We ran r2SCAN with the RPA's correction on a neutral N-site vacancy in Ba<sub>3</sub>BN<sub>3</sub> (P4/mmm, No. 123) and found that its RPA-corrected E<sub>f</sub>(V_N) is 1.74 eV. When La<sub>3</sub>AgSb<sub>2</sub>Te<sub>2</sub> (Cc, No. 9) is calculated with r2SCAN+rVV10, the calculated density is 7.07 g/cc, the energy above the convex hull of competing phases is 52 meV per atom and the E<sub>coh</sub> is 4.70 eV per atom. When LiGaZrSn<sub>2</sub>Ta<sub>2</sub>O<sub>13</sub> (C222<sub>1</sub>, No. 20) is calculated with HSE06, the ΔE<sub>f</sub> is -2.5 eV per atom. We ran r2SCAN on Sc<sub>3</sub>Ti<sub>13</sub>C<sub>14</sub> (Pm-3m, No. 221) and found that its atomic volume is 11 Å³ per atom.